DFT results

Formula & Symmetry & System & Theory & Result \\
\hline
ScBiO4 & Cmmm & +0.5% biaxial strain in the (010) plane & evGW0@r2SCAN & theoretical smallest direct gap 1.971 eV; median energy of the optical transitions 8.257 eV \\
Cu$_{2}$InGaS$_{4}$ & I$\bar{4}$2m, no. 121 & under 3 GPa pressure & HSEsol & theoretical smallest direct gap 1.510 eV \\
NbSI$_{2}$ & C2, no. 5 & using the NbSBr$_{2}$ cell parameters & PBE0 & theoretical smallest direct gap 2.411 eV \\
C$_{2}$Cl$_{4}$N$_{3}$As & Cmcm, no. 63 & using the C$_{2}$Cl$_{4}$N$_{3}$P cell parameters & LDA & theoretical smallest direct gap 2.731 eV \\
Ga$_{3}$Al$_{2}$P$_{4}$As & R3m, no. 160 & +1.5% (0001) biaxial strain & GGA-PBEsol & theoretical smallest direct gap 1.231 eV \\
SrGaTaO5 & C2/c & - & LDA & theoretical smallest direct gap 3.562 eV \\
Ba2Sr4N3H3 & C2/m & +1% biaxial strain in the (010) plane & GGA-PBEsol & theoretical smallest direct gap 1.728 eV \\
indium tungstate & Pbcn, no. 60 & -1.5% (001) biaxial strain & DD-RSH-CAM & theoretical smallest direct gap 8.663 eV \\
zinc aluminate & Cmcm, no. 63 & - & evGW0@r2SCAN & theoretical smallest direct gap 6.718 eV \\
ScNiO3 & Pnma & spins alternating (001) planes & r²SCAN & theoretical smallest direct gap 0.318 eV \\
Na$_{2}$ZrSeO$_{6}$ & R$\bar{3}$, no. 148 & +2% (0001) biaxial strain & GGA-PBEsol & theoretical smallest direct gap 1.664 eV \\
In$_{2}$GaAlO$_{6}$ & Cm, no. 8 & +1% (010) biaxial strain & PBE0@PBE & theoretical smallest direct gap 4.153 eV \\